Calculated properties

Q: What does DD-RSH-CAM give for potassium manganese bromide (K2MnBr4) in I4/mmm (remark: not the ground state)?
A: The calculated band gap is 5.3 eV.

Q: What does r2SCAN give for the La-Ni-Pt-Sn compound LaNiPtSn2 in P4/nmm?
A: The formation energy is -0.8 eV/atom.

Task: estimate the r2SCAN result for the Ni-Cu-Al compound Ni4CuAl3 in P4/mmm (in the unit cell of Ni4AuAl3).
Answer: density of states within about 0.2 eV of the Fermi level 0.551 states/eV per atom

Q: What does PBEsol give for the Cr-Ir compound Cr5Ir in P4/mmm (at 2 GPa) (remark: doubtful)?
A: The net magnetic moment is 0.1 μB/atom.